[MACE-MPA-0+D3(BJ) (machine-learned potential)] WS2 (P63/mmc), -1.2% biaxial strain in the (0001) plane: E_strained − E_unstrained = 5.384 meV per atom, mean in-plane normal stress in the tension-positive convention = -4.139 GPa
[r2SCAN] BiSbSeTe2, 2D form: heat of formation = -0.2 eV atom⁻¹
[r2SCAN+D3(BJ)-ATM] Ga2Al2PAs3 (P-4m2), -0.5% biaxial strain in the (001) plane: computed lowest direct band-gap energy E_dir = 1.621 eV
[HSE06@PBE] Sn2Pt2S7Se (Cm), -3% uniaxial strain along [010]: computed lowest direct band-gap energy E_dir = 1.611 eV
[PBE+D3(BJ)] TaW3S7Se (P3m1): cell volume per atom = 18 Å³/atom
[PET-MAD-S 1.6 (machine-learned potential)] Mg2Zn3S4Se (R3m): cell volume per atom = 21 Å³/atom
[PBE] Ca2PdO2Cl2 (I4/mmm): cell volume per atom = 18 Å³/atom
[AM05] Al2SnO5 (Cmcm): computed E_gap = 3.3 eV